GeSiN2O [Cm], (010)-oriented surface, 4.5 Å thick film by PBE+D3(BJ) → electron affinity χ 5.65 eV
ScNbGa2Sb2 [Amm2], (010)-oriented surface, 5.9 Å thick film by DFT-PBEsol (remark: doubtful) → N(E) within ~0.2 eV of EF 0.640 states/eV per atom
tetragonal zirconium oxysulfide by HSE06@PBE → calculated width of the largest electronic gap close to EF 1.904 eV, calculated energy of the lowest unoccupied state relative to the highest occupied state 1.904 eV
ordered CdSe0.5Te0.5 [P2], Te_Se^0 defect (site 2 of 2), 24-site supercell by HSE06@PBE → calculated width of the largest electronic gap close to EF 1.282 eV, calculated energy of the lowest unoccupied state relative to the highest occupied state 1.282 eV
Ti2NbN3 [P-1], V_Nb^0 defect, 24-atom host supercell, chemical potentials taken from the elemental phases by MACE-MPA-0 (machine-learned potential) → ΔEf 1.74 eV
Sb3GaSeS3Te2 [Cm], 2D sheet, 1-layer by r2SCAN+D3(BJ) → calculated Eg^dir 0.745 eV
zinc-blende scandium nitride, Mg_Sc defect, Mg doping level: 12.5% by DFT-PBEsol → total spin moment per cell 0.999 μ_B, maximum local spin moment 0.127 μ_B
cesium hexafluorosilicate [Fm-3m] by DFT-r2SCAN → electron effective mass m* 0.52 mₑ
L12 Fe3Ge, (111)-oriented surface, 8.4 Å thick film by DFT (LDA) → WF 4.55 eV
aluminum niobate [Cmmm], (010)-oriented surface, 6.6 Å thick film by DFT-PBE → surface energy 0.22 J/m²
molybdenum phosphide [P-6m2], (11-20)-oriented surface, 9.6 Å thick film by DFT-PBE → N(E) within ~0.2 eV of EF 0.894 states/eV per atom
karelianite (vanadium sesquioxide), (0001)-oriented surface, 7.2 Å thick film by DFT-PBE → nearest-neighbor distance averaged over all atoms 1.879 angstrom, z_max − z_min of the slab's atomic positions 5.966 angstrom, closest atom–atom distance 1.787 angstrom